Computed values

Q: What does r2SCAN give for langbeinite-type Rb₂Mg₂W₃O₁₂?
A: The formation energy is -2.54 eV/atom.